Calculated properties

One Ne atom in densified amorphous SiO₂ network (closest guest–host pair Ne···O at 2.20 Å, in one cell's bottleneck centred 1.93 Å from the nearest atom of the glass without the guest) was studied in PBE0-D3(BJ) on r2SCAN+rVV10 geometries (remark: not checked against measurements; the glass is a bond-switching model), where its barrier to permeation (highest point of the easiest path through the glass, relative to the free gas) equals 1.29 eV and its barrier to diffusion (highest point of the easiest path through the glass, relative to the lowest site) equals 1.20 eV.